DFT results

Sc4AgHg2In (space group R-3m) | DFT (r2SCAN) | DOS within ~0.2 eV of EF: 0.827 states/eV per atom